{"formula": "ZnMgS2", "sg": "P-4m2, tetragonal", "xc": "HSE", "volume per atom [Å³ per atom]": 21.4}
{"formula": "TiMgN2", "sg": "R-3m, rhombohedral", "xc": "r²SCANh", "volume per atom [Å³ per atom]": 9.7}
{"formula": "V4Ag2SrO12", "sg": "P4/nbm, tetragonal", "xc": "HSE", "volume per atom [Å³ per atom]": 15.1}
{"formula": "ThCaI6", "sg": "P-31c, trigonal", "xc": "r²SCAN+rVV10", "volume per atom [Å³ per atom]": 44.7}